Simulation summary

r²SCAN predicts that Cd3PbTe4 (R3m) has an E_f of -0.48 eV/atom. HSE06@PBE predicts that ordered AlSe0.5S0.5 (Pmn21) (uniaxial [100] strain of +0.8%) has a calculated direct band gap of 2.454 eV.